Compound, Space group, Functional, Shear modulus μ [GPa], Modulus of elasticity [GPa]
Cd4HgS5, R3m, DFT-r2SCAN, 17, 45
YNi2Ge2, I4/mmm, DFT-r2SCAN, 56, 146
Cs2NaSb, Cmcm, r²SCAN+rVV10, 5, 14
LuSnSbO6, P312, DFT-r2SCAN, 95, 244
zircon-type YAsO4, I41/amd, DFT-r2SCAN, 60, 157
Sn3NbHf4, I4/mcm, DFT-r2SCAN, 60, 156
orthoferrite FeTmO3, -, r²SCAN+U, 94, 243
Li5TlCl8, Cmmm, DFT-r2SCAN, 13, 33
Sn4CaTe5, I4/mmm, r²SCAN+rVV10, 28, 70
TiV3O9, C2/m, r²SCAN+U, 53.3, 142
Ti3AsN, Cmcm, DFT-r2SCAN, 103, 262
Mn2LaSi2, I4/mmm, DFT-PBEsol, 64, 164
In3Te2, R-3m, r²SCAN+rVV10, 20, 51
Ba2Sr(AsO4)2, R-3m, DFT-r2SCAN, 37, 97
alpha-AlLi3H6, -, DFT-r2SCAN, 26, 63
Rh2BaGe2, I4/mmm, DFT-r2SCAN, 43, 108